First-principles data

## [1-100](11-25) symmetric tilt GB (tilt axis, then GB plane) in hcp Ru
LAK + Landauer transport results
remark: the same calculation in r2SCAN missed its lab check
RA product: 0.643 fΩ m²
mean electron reflectance: 53.2 %
areal Landauer conductance: 0.8279 ×10¹⁵ S/m²

## Σ3 asymmetric tilt grain boundary in face-centred cubic aluminum that joins an (11 11 -1) plane to an (115) plane about the [1-10] tilt axis
r2SCAN + Landauer transport results
remark: this method missed its lab check
RA product: 0.245 fΩ m²
mean reflection coefficient for electrons arriving from the (11 11 -1) grain: 23.6 %
mean reflection coefficient for electrons arriving from the (115) grain: 27.7 %
areal Landauer conductance: 1.049 ×10¹⁵ S/m²

## asymmetric Σ3 [1-10] tilt boundary of a (33-2)/(-1 -1 14) bicrystal of bcc W
PBEsol + Landauer transport results
remark: the same calculation in r2SCAN missed its lab check
RA product: 1.31 fΩ m²
mean reflection coefficient for electrons arriving from the (33-2) grain: 54.4 %
mean reflection coefficient for electrons arriving from the (-1 -1 14) grain: 56.0 %
areal Landauer conductance: 0.4227 ×10¹⁵ S/m²

## the Σ41 (910)[001] symmetric tilt grain boundary in fcc Ir
PBEsol + Landauer transport results
remark: the same calculation in r2SCAN missed its lab check
RA product: 0.378 fΩ m²
mean electron reflectance: 43.6 %
areal Landauer conductance: 1.153 ×10¹⁵ S/m²

## Σ85 (11 7 0)[001] symmetric tilt grain boundary in bcc Mo
PBEsol + Landauer transport results
remark: the same calculation in r2SCAN missed its lab check
RA product: 0.751 fΩ m²
mean electron reflectance: 48.1 %
areal Landauer conductance: 0.6405 ×10¹⁵ S/m²

## Σ77 (645)[11-2] symmetric tilt grain boundary in CsCl-type RuAl
LAK + Landauer transport results
remark: the same calculation in r2SCAN missed its lab check on pure metals' clean boundaries
RA product: 1.31 fΩ m²
mean electron reflectance: 64.5 %
areal Landauer conductance: 0.4920 ×10¹⁵ S/m²

## fcc-Cu(001)/Cl/fcc-Cu(001) with an interfacial Cl areal density of 7 nm⁻², layers listed bottom to top, close-packed directions aligned
r2SCAN + Landauer transport results
remark: this method missed its lab check on sharp joins of pure metals; an idealized interface
RA product: 3.34 fΩ m²
mean electron reflectance: 78.8 %
areal Landauer conductance: 0.2360 ×10¹⁵ S/m²

## Σ3 (441)/(225)[1-10] asymmetric tilt grain boundary in rock-salt TiN
r2SCAN + Landauer transport results
remark: this method missed its lab check on pure metals' clean boundaries; may not be converged
RA product: 1.11 fΩ m²
mean reflection coefficient for electrons arriving from the (441) grain: 58.8 %
mean reflection coefficient for electrons arriving from the (225) grain: 58.1 %
areal Landauer conductance: 0.5270 ×10¹⁵ S/m²